When Heusler NbCo2Al in Fm-3m ([001]–[110] shear strain: +4.5%) is calculated with HSE06, the lowest ω_opt(Γ) (< 0 if imaginary) is 195.3 cm^-1.
When Ti2Zn in P-62m is calculated with HSE06 (remark: doubtful: it relaxed to a cell whose proportions differ from the given one's by over 8%), the lowest ω_opt(Γ) (< 0 if imaginary) is 128.3 cm^-1.
When HfCo2In in Fm-3m is calculated with HSE06 (remark: doubtful), the lowest ω_opt(Γ) (< 0 if imaginary) is 153.1 cm^-1.
When Ca3AlO in Pm-3m (-1% uniaxial strain along [110]) is calculated with r²SCAN, the lowest ω_opt(Γ) (< 0 if imaginary) is 148.6 cm^-1.
We ran SevenNet-0 (machine-learned potential) on MoRh2 in P63/mmc and found that its lowest ω_opt(Γ) (< 0 if imaginary) is -38.49 cm^-1.
When GaGe2Bi in I-42d is calculated with r²SCAN (remark: metallic, and in good metals electrons carry most of the heat; the lattice part leaves out scattering by electrons, so may be too high), the lowest ω_opt(Γ) (< 0 if imaginary) is 49.46 cm^-1, the isotropic average of the lattice thermal conductivity tensor at 300 K is 12.06 W/(m·K), the κ_lat ⊥ c at 300 K is 12.28 W/(m·K), the phonon thermal conductivity along the c-axis at 300 K is 11.63 W/(m·K) and the average lattice thermal conductivity of the isotopically pure crystal at 300 K is 12.29 W/(m·K).
We ran GGA-PBEsol on Sc2HfAu2 in P-3m1 and found that its lowest ω_opt(Γ) (< 0 if imaginary) is 63.35 cm^-1.
We ran GGA-PBEsol on HgPbZn3S3Te2 in Cm and found that its lowest ω_opt(Γ) (< 0 if imaginary) is 15.85 cm^-1.
We ran GGA-PBEsol on Nb2Hf2GeSi in P4mm and found that its lowest ω_opt(Γ) (< 0 if imaginary) is 86.76 cm^-1.
When ZnGa2Se4 in P-42m is calculated with GGA-PBEsol, the lowest ω_opt(Γ) (< 0 if imaginary) is 72.82 cm^-1.
When BaSr4N2Te2 in C2/m is calculated with PBEsol0, the lowest ω_opt(Γ) (< 0 if imaginary) is 53.59 cm^-1.
When BaSrCa2Sn2 in Pmn21 is calculated with SevenNet-l3i5+D3(BJ) (machine-learned potential), the lowest ω_opt(Γ) (< 0 if imaginary) is 50.41 cm^-1.